Simulation summary

formula, symmetry, system, functional, remark, result
molybdenum disilicide (MoSi2), I4/mmm, "(102) facet, outer planes as cut: Si/Si/Mo/Si at depths of 0.0/0.4/0.8/1.2 Å, axes: 3.2 × 3.2 × 7.9 Å", r2SCAN+rVV10//rev-vdW-DF2, not checked against measurements, γ_surf (at mid-range chemical potentials) 2.95 J/m^2
amorphous In-Ga-Zn oxide (In:Ga:Zn = 1:2:1), -, "In atom (bonded to 5 O at 2.04 to 2.24 Å), defect-free, quenched sample 1", HSE06 on r2SCAN geometries, "such values missed their lab check, which had only other elements; a learned potential made the glass", ¹¹⁵In NQCC (C_Q) -396 MHz
CH3CCH2 adspecies on the Al termination of CuAl2(001) (theta phase), -, -, optB88-vdW//rev-vdW-DF2, the same calculation in rev-vdW-DF2 missed its lab check, energy of formation from CH4(g) and H2(g) 1.86 eV
the reaction Al(C2H5)3* → Al(C2H5)2* + C2H5* on Al/Ni-terminated NiAl(110) precovered with 5.3 C2H5 per nm², -, 0.94 nm² cell, harmonic transition-state theory on optB88-vdW//rev-vdW-DF2, "the same calculation in rev-vdW-DF2 missed its lab check on clean surfaces' barriers; counts from the reactant's rearranged layer; the top may be too high, as its layer is in a higher form than the reactant's; may be too fast, as any rise to the separated fragments isn't counted", log10 of the unblocked reaction probability per gas-surface encounter at 300 °C (no blocking by the layer) -18.8
a-SiCN:H with 21 at.% H (modeled as Si46N32C26H28), -, "one Kr atom, at the bottleneck of one simulation cell, in a ring of 6 Si, 3 C and 3 N atoms, centered 0.7 Å from the nearest atom of the unperturbed glass, shortest contact Kr–H 2.34 Å", transition-state theory on r2SCAN+rVV10, not checked against measurements; the glass is a bond-switching model; bonds of the glass change; uncertain by an order of magnitude or more; a real film may be far more permeable, "cell-specific log10 permeability (mol/(m s Pa), dilute gas, T = 25 °C) -103.5; cell-specific log10 permeability (mol/(m s Pa), dilute gas, T = 200 °C) -70.7; cell-specific log10 permeability (mol/(m s Pa), dilute gas, T = 400 °C) -54.0"
dissociative electron attachment to gas-phase TaCl4 yielding TaCl3⁻ + Cl, -, -, r2SCAN-D4//ωB97X-D3(BJ), not checked against measurements; a ground state's spin is unsure, reaction threshold energy from thermochemistry at 0 K 3.15 eV
the aqueous cleavage of the Si-O bond of Si(OSiH3)3-OH (a cluster model of SiO2) by water (helped by H3PO4), -, "3 further explicit waters, etchant at 1 mol/L, associative path", B3LYP-D4/C-PCM, this method missed its lab check, ΔG at 25 °C from the lower to the upper of the two points defining the ωB97M-V barrier 81.1 kJ/mol
gas-phase DEA pathway of BO(OH) with BO⁻ as the ionic fragment and OH as the neutral fragment, -, -, B2GP-PLYP-D3(BJ)//ωB97X-D3(BJ), not checked against measurements, reaction threshold energy from thermochemistry at 0 K 3.64 eV
LaAuGe, P6_3mc, after r2SCAN structural relaxation, r2SCAN + Boltzmann transport with a constant mean free path, not checked against measurements, "three-axis average of the transverse orbital MR at a field-mean free path product of 100 T nm 1.2 %; three-axis average of the transverse orbital MR at a field-mean free path product of 1000 T nm 81 %; longitudinal orbital MR (three-axis average, field × mean free path = 100 T nm) 0.032 %; longitudinal orbital MR (three-axis average, field × mean free path = 1000 T nm) 0.68 %"
clean (110) facet of Mo, -, "reaction MoO2Cl2 → MoOCl2* + O* at a full inhibitor layer of CF3COOH (bound by CF3COOH → C2OF3* + O* + ½ H2; 3.9 per nm²), 1.54 nm² of surface per supercell", r2SCAN+rVV10, its electronic state is in doubt, shorter of the two reacting Mo-O distances at the TS 2.13 Å; longer of the two reacting Mo-O distances at the TS 2.90 Å
CHC on Si-terminated TiSi(210) (b < c < a setting), -, -, RPBE//rev-vdW-DF2, the same calculation in rev-vdW-DF2 missed its lab check, energy of formation from CH4(g) and H2(g) 3.53 eV
gas-phase reaction W(NEt2)5 → W(NEt2)4 + NEt2, -, -, a collision-limit estimate on ωB97M(2)//PBE0-D3(BJ), not checked against measurements, log10 of the upper limit to the high-pressure-limit rate constant (s⁻¹) at 200 °C 2.7; log10 of the upper limit to the high-pressure-limit rate constant (s⁻¹) at 300 °C 5.9; log10 of the upper limit to the high-pressure-limit rate constant (s⁻¹) at 400 °C 8.2
"stepped (000-1) surface of 4H-SiC (bilayer step height), all other surface sites capped by H", -, "reaction CH3Cl(g) → CH3* + Cl* (dissociative adsorption; CH3 goes to the Si atom and Cl to the C atom) at an atom of a step's edge and the lower terrace's nearest (bare Si and bare C), slab model with a 2.62 nm² lateral cell", RPBE//r2SCAN+rVV10, not checked against measurements, "pre-reaction adsorption energy, negative when bound -0.05 eV; overall reaction energy, from the separated reactants to the product -1.54 eV; best-site reaction energy, separated reactants to product (best of the sites found) -2.62 eV"
Heusler Rh2CuSn, -, -, RPBE, not checked against measurements, "ballistic conductance per unit area across the (001) plane 0.559 ×10¹⁵ S/m²; ballistic conductance per unit area across the (110) plane 0.510 ×10¹⁵ S/m²; ballistic conductance per unit area across the (111) plane 0.529 ×10¹⁵ S/m²; mean ballistic G/A, averaged over all planes 0.530 ×10¹⁵ S/m²"
SiHF2(ads) on CoSi2(110) with Co/Si termination, -, -, rev-vdW-DF2, -, "d_min(Si–Co), adsorbate Si to surface Co 2.24 Å; shortest Si-Si bond length at the adsorbate/surface interface 2.34 Å; d_min(H–Co), adsorbate H to surface Co 1.59 Å; F-Si bond length of the adsorbed species 1.60 Å; Si-H bond length of the adsorbed species 1.70 Å"
Al in place of Hf paired with a vacancy of O at the 180° domain wall on (010) in polar orthorhombic (Pca21) Hf0.5Zr0.5O2, -, "with the tetragonal pattern reversed and the polar layers in register, which is locally Pbca, cations ordered in planes that alternate along c, charge +1, defect at (0, 0, 0) and (0.25, -0.25, 0.25) of the non-polar parent's cell, 3-fold O site, one defect per 53 Å² of wall, wall moving with oxygen crossing the cation plane", r2SCAN+rVV10, not checked against measurements, "ΔE‡ for motion of the undefected domain wall, same area of wall 0.743 eV"
"Gd,Ti-codoped polar orthorhombic (Pca2_1) ZrO2 with Gd on 6.25% and Ti on 3.12% of the cation sites and compensating vacancies on 1.56% of the O sites", -, "zero stress, single Zr29Gd2TiO63 SQS, homogeneous polarization switching via the tetragonal phase", HSE06 on r2SCAN+rVV10 geometries, not checked against measurements, "energy barrier to polarisation reversal, ΔEb 20.4 meV per formula unit"
In2O3 with an amorphous structure, -, "In atom (bonded to 6 O at 2.03 to 2.32 Å), quenched, defect-free, sample ID 2", LAK on r2SCAN geometries, "such values missed their lab check, which had only other elements; a learned potential made the glass", ¹¹⁵In NQCC (C_Q) -258 MHz
amorphous In-Ga-Zn oxide (In:Ga:Zn = 2:1:3), -, "Zn atom (bonded to 4 O; 3.55 Å from the defect) at an O vacancy (charge +2; the missing O was bonded to 2 In and 1 Zn; nearest metals Zn at 2.1 Å, In at 2.2 Å, In at 2.3 Å, In at 3.3 Å and Zn at 3.5 Å)", r2SCAN, "not checked against measurements; a learned potential made the glass; without the cell's charged background, about 0.2 eV higher per unit of positive charge; with the core hole its sign may differ", "ΔEB(Zn 1s, initial state) with respect to the pristine-film Zn average 0.43 eV; ΔEB(Zn 1s, initial state) with respect to the same site in the defect-free cell 0.16 eV"
InGaZnO4 with an amorphous structure, -, "Zn atom (bonded to 4 O; 3.96 Å from the defect) at an O vacancy (charge +2; the missing O was bonded to 1 In and 2 Zn; nearest metals In at 2.2 Å, Zn at 2.4 Å, Zn at 2.5 Å, Ga at 2.7 Å and Ga at 2.8 Å)", HSE06 on r2SCAN geometries, such values missed their lab check; a learned potential made the glass, C_Q(⁶⁷Zn) 20.8 MHz
copper (Cu), Fm-3m, "Si-F pair (Si on Cu's site and F on Cu's site), separated by 4.34 Å in a supercell with 108 lattice sites, nominal site-to-site distance 4.37 Å, 1 host atom adjacent to both", r2SCAN, -, change in total relaxation volume on association of the two defects -0.2 Å³; maximum host-atom displacement 0.07 Å; Bader charge on Si 0.12 e; shortest silicon-copper distance 2.49 Å; distance of the silicon atom from its nominal lattice position 0.01 Å; Bader charge on F -0.75 e
amorphous In-Ga-Zn-O (In:Ga:Zn = 2:1:1), -, "O atom (bonded to 2 In and 1 Ga; 2.87 Å from the defect) at interstitial H (charge +1; as a hydroxyl; nearest metals Ga at 2.3 Å, Zn at 2.5 Å, In at 2.7 Å, Ga at 2.7 Å and Zn at 2.8 Å)", HSE06 on r2SCAN geometries, such values missed their lab check; a learned potential made the glass, ¹⁷O C_Q 5.56 MHz
Ti(CH3CH(CH3)O)(CH3C(CH3)O) adsorbed on Al-terminated Al3Ti(110), -, -, optB88-vdW//rev-vdW-DF2, the same calculation in rev-vdW-DF2 missed its lab check; the program warned about an electronic state, "formation energy taking Ti(s), CH4(g), H2O(g) and H2(g) as the reference states 1.01 eV"
rutile-phase TiO2 containing 1 Mg in place of Ti and 1 vacant O site per 8 formula units, -, "lowest-energy config. found, (110) film strained to match RuO2, s.g. P1, ideal rutile axes a ≤ b", PBEsol, "not checked against measurements; for one orientation of the dopants; the cell is polar, so this may be a frozen ferroelectric's response; undoped rutile TiO2 comes out much too soft; includes local shifts around the defects", ionic polarisation using formal charges 22.9 μC/cm2
InGaZnO4 (R3m) containing 1.4×10²¹ cm⁻³ of Ge_Zn defects (11.1% of Zn sites), -, "periodically doped crystal, Ga and Zn segregated by layer, neutral dopants, cell held at the pristine r2SCAN size and shape, no spin-orbit interaction", LAK on r2SCAN geometries, not checked against measurements, Fermi level relative to the conduction band minimum 1.838 eV
amorphous In-Ga-Zn-O (In:Ga:Zn = 1:1:4), -, "mean spectrum of 8 random O atoms, sample 1, generated by quenching, no defect introduced, smeared by 1 eV, energy axis anchored to the peak position measured for ZnO", LAK with a full core hole on r2SCAN geometries, such values missed their lab check; a learned potential made the glass, oxygen K-edge XAS onset (0.25 Mb cross-section threshold) 531.81 eV; O K-edge absorption centroid position in the 528–548 eV window 538.57 eV; E_peak of the O K-edge absorption (single peak) 535.5 eV
a-SiO2 slab with 4.1 surface OH per nm², -, "reaction [C4H9O3P]H* + MoOCl4 → [C4H9O3P]MoOCl3* + HCl at a full inhibitor layer of butylphosphonic acid (bound by BuPO3H2 + OH* → PC4H10O3* + H2O; 3.4 per nm²), less one molecule per cell,, 1.45 nm² supercell, gas pressure 10 Pa", transition-state theory on HSE06-D3(BJ)//r2SCAN+rVV10, "not checked against measurements; from a constrained structure, not a true saddle; one patch of a glass that a learned potential made; the products lie above the transition state; the slab has a lower form; with estimated vibrations", Arrhenius activation energy of the reaction from the adsorbed state at 400 °C 1.48 eV; log10 of the rate constant from the adsorbed state in s⁻¹ at 400 °C 2.2; log10 of the reactive sticking coefficient at 400 °C -6.2
Cl adsorbed on free-standing monolayer 1T-HfS2, -, -, rev-vdW-DF2, not checked against measurements, binding energy of the free neutral atom to the sheet (positive if bound) 0.93 eV
m-zirconium dioxide, -, Ba_Zr center, G0W0@r2SCAN + r2SCAN relaxation energies, a charge may not be stable; the carriers may be the host's own; the host's gap may be too narrow; the carriers probably lie mostly on the host's atoms; not converged with the cell's size; not checked against measurements, (+1/+2) level relative to the valence band maximum 0.59 eV
a-Al2O3 slab with 7.2 surface OH per nm², -, "MoCl5 adsorbed on a full inhibitor layer of phenol (bound by phenol + OH* → C6H5O* + H2O; 3.6 per nm²), 1.11 nm² of surface per supercell", transition-state theory on optB88-vdW//r2SCAN+rVV10, not checked against measurements; one patch of a glass that a learned potential made; the slab has a lower form; with estimated vibrations, Arrhenius activation energy for molecular desorption (400 °C) 0.72 eV; log10 of the molecular desorption rate constant in s⁻¹ at 250 °C 9.6; log10 of the molecular desorption rate constant in s⁻¹ at 400 °C 11.2; log10 of the molecular desorption rate constant in s⁻¹ at 550 °C 12.1
"Ru(0001), with a full layer of H in fcc hollows", -, "reaction BuSH → SBu* + H* (by S-H scission; BuSH = butanethiol), 1.01 nm² cell", r2SCAN+rVV10, not checked against measurements, ΔEr for forming the adsorbed products from the non-interacting reactants 0.13 eV
an isolated pair of neutral Be and Ga atoms, -, "lowest electronic state found, head-on collision, by centre-of-mass energy", scalar-relativistic ωB97M-V, not checked against measurements, distance of closest approach r0 at E = 1000 eV 0.3025 Å; distance of closest approach r0 at E = 3000 eV 0.1835 Å